Simulation summary

[DD-PBE0 on HSE06 geometries] Si, complex formed by oxygen at an interstitial site and substitutional nitrogen, charge 0, spin 1/2, about C1 symmetry, nucleus: Si with 4 Si at 2.35 to 2.36 Å, 5.84 Å from the atom with the most spin (remark: the isotropic part lacks core polarization): isotropic ²⁹Si hyperfine coupling a = -19.4 MHz, axial ²⁹Si hyperfine coupling b (A∥ = a + 2b) = -2.09 MHz